Simulation summary

The (101) face of Cu1 Sn4 Ti1 in P4/mcc (4.2 Å thick film) was studied in PBEsol, where its density of states within about 0.2 eV of the Fermi level equals 0.706 states/eV per atom.